DFT results

compound & system & theory & remark & ⁶⁷Zn NQCC (C_Q) [MHz] & asymmetry parameter of the nuclear quadrupole interaction \\
\hline
non-crystalline InGaZnO4 formed by cooling at 3 kelvin per picosecond & Zn atom (bonded to 4 O at 1.92 to 2.39 Å), quenched structure 1, no defects & r²SCAN & such values missed their lab check; a learned potential made the glass & 36.7 & 0.47 \\